Pt2CuIn (Cmmm, #65) was studied in optPBE-vdW, where its formation energy equals -0.3 eV/atom.
ordered Cd0.5Zn0.5Te (Cm, #8) was studied in PBEsol, where its formation energy equals -0.4 eV/atom.
Within mBEEF, Ba3HfSn2O9 (P-3m1, #164) is found to have a formation energy of -2.9 eV/atom.
Within SevenNet-0 (machine-learned potential), Y3Sb2Te (P-3m1, #164) is found to have a formation energy of -1.3 eV/atom.
CaPbN2 (I-42d, #122) was studied in PBEsol, where its formation energy equals 0.0 eV/atom.
InGa3Al2N6 (C222, #21) was studied in vdW-DF3-opt1 (remark: doubtful: it includes the strain energy of another functional's geometry), where its formation energy equals -0.8 eV/atom.
Within BEEF-vdW, Pb2ZnSnS4 (Pmm2, #25) is found to have a formation energy of -0.5 eV/atom.
HgPb2Cl4 (C2/m, #12) was studied in LDA (remark: doubtful: it includes the strain energy of another functional's geometry), where its formation energy equals -1.0 eV/atom.
Within HSE06, Cd2Be3S3Se2 (R3m, #160) is found to have a formation energy of -0.8 eV/atom.
Zr3WN4 (Pmm2, #25) was studied in PET-OMat-S (machine-learned potential), where its formation energy equals -1.3 eV/atom.
Within AM05, TiPd2Sn (I4/mmm, #139) is found to have a formation energy of -0.7 eV/atom.
Within r²SCAN+rVV10, Te4AsP3I4 (P3m1, #156) (remark: doubtful: it includes the strain energy of another functional's geometry) is found to have a formation energy of -0.1 eV/atom.